Calculated properties

harmonic transition-state theory on rev-vdW-DF2 predicts that the reaction Ru(cymene)* + O* → Ru* + cyclo[C(CH(CH3)2)CHCHC(CH3)(O)CHCH]* on Ru(10-15) (cymene: p-cymene) (remark: this method missed its lab check on barriers; only an estimate, as no saddle converged) has a log₁₀(k1/s⁻¹), forward step, per site with θ = 1 for each adsorbed reactant, T = 200 °C of -19.2, a log₁₀(k1/s⁻¹), forward step, per site with θ = 1 for each adsorbed reactant, T = 300 °C of -13.7, a log₁₀(k1/s⁻¹), forward step, per site with θ = 1 for each adsorbed reactant, T = 400 °C of -9.8 and a lg(k_rev/s⁻¹) at 300 °C, site-normalised, unit coverages of 0.2.
harmonic transition-state theory on optB88-vdW//rev-vdW-DF2 predicts that the dissociation of adsorbed SiN into adsorbed N and Si on Mo(321) (remark: the same calculation in rev-vdW-DF2 missed its lab check on barriers; the barrier may be too low, as DFT didn't follow the whole path) has a log10 of the forward rate coefficient in s⁻¹ at 200 °C of 8.6, a log10 of the forward rate coefficient in s⁻¹ at 300 °C of 9.4, a log10 of the forward rate coefficient in s⁻¹ at 400 °C of 9.9 and a lg(k_rev/s⁻¹) at 300 °C, site-normalised, unit coverages of 5.5.